DFT results

* Zr₂Pt₃S₅Se₅ (space group P3m1, #156), Va_Se× (site 5 of 5), 45-atom cell: SOGGA theoretical E_gap (HOMO-LUMO) 0.000 eV